We ran r2SCAN on Ca3Ni3Zn8 [Immm] and found that its nearest-neighbour bond length d(Ni–Zn) is 2.42 Å, its nearest-neighbour bond length d(Ca–Ni) is 2.90 Å and its nearest-neighbour bond length d(Ca–Zn) is 2.97 Å.
When LiY2Ir [Fm-3m] is calculated with r2SCAN, the nearest-neighbour bond length d(Li–Y) is 3.01 Å and the nearest-neighbour bond length d(Y–Ir) is 3.01 Å.